{"formula": "rhombohedral CSi₃(112̄0) surface", "sg": "R3m, no. 160", "case": "6.7-Å-thick slab", "xc": "MACE-MPA-0 (machine-learned potential)", "E_surf [J/m2]": 0.99}
{"formula": "hexagonal PbTi₃(0001) surface", "sg": "P6₃/mmc, no. 194", "case": "9.4-Å-thick slab", "xc": "rSCAN", "remark": "doubtful: it includes the strain energy of another functional's geometry", "E_surf [J/m2]": 1.43}
{"formula": "rhombohedral RhCo(101̄0) surface", "sg": "R3̄m, no. 166", "case": "5.3-Å-thick slab", "xc": "PET-OMat-S (machine-learned potential)", "E_surf [J/m2]": 2.23}
{"formula": "orthorhombic HfZrC(100) surface", "sg": "Pmn2₁, no. 31", "case": "10.0-Å-thick slab", "xc": "r2SCAN", "remark": "doubtful: it includes the strain energy of another functional's geometry", "E_surf [J/m2]": 2.62}
{"formula": "trigonal WSi₃C₄(112̄0) surface", "sg": "P3m1, no. 156", "case": "7.8-Å-thick slab", "xc": "r2SCAN+SOC", "remark": "doubtful: it includes the strain energy of another functional's geometry", "E_surf [J/m2]": 2.48}
{"formula": "orthorhombic TaTiO₄(010) surface", "sg": "Cmmm, no. 65", "case": "6.8-Å-thick slab", "xc": "MACE-MPA-0 (machine-learned potential)", "E_surf [J/m2]": 0.43}
{"formula": "tetragonal BaPtSi₃(100) surface", "sg": "I4mm, no. 107", "case": "8.8-Å-thick slab", "xc": "r2SCAN+rVV10", "remark": "doubtful: it includes the strain energy of another functional's geometry", "E_surf [J/m2]": 1.06}
{"formula": "orthorhombic ZnGeN2", "sg": "Pna21", "case": "(100) surface, 13.6 Å film", "xc": "MACE-MPA-0 (machine-learned potential)", "E_surf [J/m2]": 1.51}
{"formula": "orthorhombic ordered NiGe₀.₅Si₀.₅(010) surface", "sg": "Pmn2₁, no. 31", "case": "5.3-Å-thick slab", "xc": "PET-OMat-S (machine-learned potential)", "E_surf [J/m2]": 1.50}
{"formula": "TaNbC", "sg": "P3m1", "case": "(11-20) surface, 6.2 Å film", "xc": "PBEsol", "E_surf [J/m2]": 3.64}
{"formula": "marcasite-type ruthenium diarsenide(100) surface", "case": "11.0-Å-thick slab", "xc": "r2SCAN", "remark": "doubtful: it includes the strain energy of another functional's geometry", "E_surf [J/m2]": 2.18}
{"formula": "RuPdSi2", "sg": "P21", "case": "(001) surface, 4.7 Å film", "xc": "PET-OMAD-S (machine-learned potential)", "E_surf [J/m2]": 1.37}
{"formula": "NiAs-type PtSb(112̄0) surface", "sg": "P6₃/mmc, no. 194", "case": "8.5-Å-thick slab", "xc": "PET-MAD-S 1.6 (machine-learned potential)", "E_surf [J/m2]": 0.81}
{"formula": "ZnSnSb2", "sg": "R3m", "case": "(11-20) surface, 4.4 Å film", "xc": "MACE-MPA-0 (machine-learned potential)", "E_surf [J/m2]": 0.32}
{"formula": "hcp metallic lead(101̄0) surface", "case": "12.0-Å-thick slab", "xc": "LDA", "E_surf [J/m2]": 0.47, "observed": "Pb (fcc, Fm-3m): mean surface energy 0.56 J/m²"}
{"formula": "trigonal CdHgZn₂S₄(112̄0) surface", "sg": "P3m1, no. 156", "case": "7.9-Å-thick slab", "xc": "PET-OMAD-S (machine-learned potential)", "E_surf [J/m2]": 0.30}